Calculations on AgHg2BSe4 in I-4 with r2SCAN+rVV10 yield a net magnetic moment μ of 0.00 μB/atom.